Computed values

We ran r2SCAN+U on cubic In2Mn2O7 in Fd-3m and found that its shear modulus is 110 GPa and its tensile modulus is 282 GPa.

When trigonal Ru2MnO6 in P-31m is calculated with HSE (remark: the magnetic order is undecided), the maximum local magnetic moment is 4.04 μ_B, the saturation magnetisation μ_0M_s is 0.12 T and the E(lowest non-FM order) − E(FM) is -209 meV per magnetic atom.

When the monoclinic AlBO3(11-1) surface in C2/c is calculated with r²SCAN, the surface energy σ is 1.2 J/m^2.

When orthorhombic ordered Zr0.5Ti0.5CrAs in Pmc21 is calculated with r²SCAN, the bulk modulus B_0 is 128 GPa.